{"formula": "amorphous SiO2 (4.1 OH/nm²)", "case": "etch step (*O)3Si(OH) + HF(g) → (*O)3SiF + H2O(g) (HF replacing OH), Si site with initial Si–O bond lengths of 1.60, 1.63, 1.64 and 1.64 Å, cell area 1.45 nm²", "xc": "rev-vdW-DF2//r2SCAN+rVV10", "remark": "r2SCAN+rVV10 missed its lab check on barriers; one patch of a glass that a learned potential made; one site of one small amorphous model; the surface is metastable, as it has a lower form", "activation barrier (from the adsorbed state) [eV]": 1.24}